{"compound": "gaseous FeO(OH)2", "system": "name: dihydroxooxoiron", "method": "B2GP-PLYP-D3(BJ)//ωB97X-D3(BJ)", "remark": "spin-contaminated", "electronic energy of the S = 1 state relative to the S = 2 state [eV]": 0.33}
{"compound": "amorphous ternary oxide containing gallium and zinc in a mole ratio of 1 to 1", "system": "O atom (bonded to 1 Ga and 3 Zn; 3.14 Å from the defect) at an O vacancy (charge 0; the missing O was bonded to 3 Ga; nearest metals Ga at 1.5 Å, Ga at 1.7 Å, Ga at 2.7 Å, Zn at 3.1 Å and Zn at 3.2 Å)", "method": "LAK on r²SCAN geometries", "remark": "such values missed their lab check; a learned potential made the glass", "nuclear quadrupole coupling constant C_Q of ¹⁷O [MHz]": 2.11}
{"compound": "gaseous BaI", "system": "name: barium monoiodide", "method": "r²SCAN-D4//ωB97X-D3(BJ)", "remark": "not checked against measurements; the neutral has a lower form", "vertical ionization energy [eV]": 4.88, "EA (adiabatic) [eV]": 0.92}
{"compound": "diamond cubic Si", "space_group": "Fd-3m", "system": "Fe at an interstitial site, with the pure elements as reservoirs", "method": "r²SCAN with HSE06 band edges", "remark": "a lower state may be missing", "defect formation enthalpy with the Fermi energy at midgap [eV]": 1.52, "stable charge state q at midgap EF [e]": 0.00}
{"compound": "β-Ga2O3", "system": "Ni at an interstitial site", "method": "r²SCAN with HSE06 band edges", "remark": "a lower state may be missing; a further charge may be stable", "lowest stable charge state [e]": 0.00}
{"compound": "reaction GeOI(g) + e⁻ → GeO(g) + I⁻(g)", "method": "r²SCAN-D4//ωB97X-D3(BJ)", "remark": "not checked against measurements", "thermochemical threshold at 0 K [eV]": -2.35}
{"compound": "InGaZnO4 (amorphous, 6.9 surface OH per nm²)", "system": "O atom (in CO2; bonded to C, and to In of the surface) of reacted CO2 (turned into CHO3 (with OH from the slab, on In and Zn)), coverage 0.86 per nm²", "method": "r²SCAN ΔSCF on r²SCAN+rVV10 geometries", "remark": "not checked against measurements; one small patch, and a learned potential made the glass; the surface is metastable, as it has a lower form; other products may be lower", "O 1s binding energy shift relative to O bonded to C in gas-phase CO2 [eV]": -4.43, "O 1s initial-state shift vs. C-bound O in CO2(g) [eV]": -2.03, "final-state term of ΔBE(O 1s) vs. gas-phase CO2 (reference O bonded to C) [eV]": -2.40}
{"compound": "aqueous conversion of [Ca(C2H4NO2)(H2O)5]⁺ (pentagonal bipyramidal, singlet, ligand bound by 2 carboxyl O) to [Ca(C2H4NO2)(H2O)6]⁺ (capped trigonal prismatic, singlet, ligand bound by 1 carboxyl O)", "system": "balanced by liquid water; ligand, in any protonation state: glycinate", "method": "r²SCAN-D4/SMD//B3LYP-D4 with no outer waters", "remark": "not checked against measurements", "standard-state Gibbs free energy change (25 °C) [kJ mol⁻¹]": -3.1}